Computed values

Compound & Symmetry & System & Functional & Remark & Result \\
\hline
chalcopyrite BeSiN2 & - & (110) biaxial strain, ε = +2% & GGA-PBEsol & - & strain-induced change in total energy 11.25 meV/atom; direction-averaged in-plane stress σip (positive for tension) 10.65 GPa \\
orthorhombic TeO2 & Fdd2, #43 & +4.5% shear deformation between [100] and [010] & PET-OMat-S+D3(BJ) (machine-learned potential) & doubtful: it relaxed to a cell whose proportions differ from the given one's by over 8% & strain-induced change in total energy 10.38 meV/atom; tangential stress 4.775 GPa \\
ScGaAl2N4 & P3m1 & -1.5% uniaxial strain along [0001] & mBEEF & - & strain-induced change in total energy 2.153 meV/atom; uniaxial stress (tension positive) -3.967 GPa \\
wurtzite CdSe & P63mc & +1.12% shear strain between [1-100] and [0001] & bond-order (force field) & - & strain-induced change in total energy 0.142 meV/atom; tangential stress 0.188 GPa \\
Mg2Si & Fm-3m & +2% biaxial strain in the (111) plane, other dimensions held & GGA-PBEsol & - & strain-induced change in total energy 7.131 meV/atom; direction-averaged in-plane stress σip (positive for tension) 2.591 GPa \\
trigonal GaBNP & P3m1, #156 & (10-10) biaxial strain, ε = -1.5% & vdW-DF-cx & - & strain-induced change in total energy 7.001 meV/atom; direction-averaged in-plane stress σip (positive for tension) -6.368 GPa \\
trigonal SnHfS4 & P3m1, #156 & +1.5% biaxial strain parallel to (0001), zero out-of-plane strain & r2SCAN+D3(BJ) & - & strain-induced change in total energy 5.204 meV/atom; direction-averaged in-plane stress σip (positive for tension) 2.490 GPa \\
tetragonal Sc3Cu3SiSe8 & P-4, #81 & (001) biaxial strain, ε = -2.4% & r²SCAN & - & strain-induced change in total energy 2.794 meV/atom; direction-averaged in-plane stress σip (positive for tension) -0.776 GPa \\
monoclinic GaV3O8 & Cm, #8 & uniaxial [010] strain of -1.2% & SevenNet-l3i5 (machine-learned potential) & - & strain-induced change in total energy 0.893 meV/atom; uniaxial stress (tension positive) -1.976 GPa \\
rhombohedral SnPb4S4Se & R-3m, #166 & (0001) biaxial strain, ε = +1% & GAM & - & strain-induced change in total energy 1.278 meV/atom; direction-averaged in-plane stress σip (positive for tension) 0.752 GPa \\
orthorhombic Cd4MgS2Se3 & Imm2, #44 & (001) biaxial strain, ε = -3% & r²SCAN & - & strain-induced change in total energy 7.208 meV/atom; direction-averaged in-plane stress σip (positive for tension) -1.477 GPa \\
4H-ZnS & P63mc, #186 & +3.6% biaxial strain parallel to (0001), zero out-of-plane strain & DFT-LDA & - & strain-induced change in total energy 27.78 meV/atom; direction-averaged in-plane stress σip (positive for tension) 6.030 GPa \\
trigonal GeSi2 & P-3m1, #164 & (0001) biaxial strain, ε = +1.5% & WC & - & strain-induced change in total energy 5.753 meV/atom; direction-averaged in-plane stress σip (positive for tension) 2.888 GPa \\
chalcopyrite InCuSe2 & I-42d, #122 & (110) biaxial strain, ε = +2.4% & r2SCAN+rVV10 & - & strain-induced change in total energy 9.039 meV/atom; direction-averaged in-plane stress σip (positive for tension) 2.480 GPa \\
YSc2AlN4 & R-3m & -1.6% biaxial strain in the (10-10) plane & r²SCAN & - & strain-induced change in total energy 8.128 meV/atom; direction-averaged in-plane stress σip (positive for tension) -7.342 GPa \\
monoclinic AlGaCaSe2S2 & P21, #4 & +1.6% biaxial strain parallel to (010), zero out-of-plane strain & r²SCAN & - & strain-induced change in total energy 4.781 meV/atom; direction-averaged in-plane stress σip (positive for tension) 1.878 GPa \\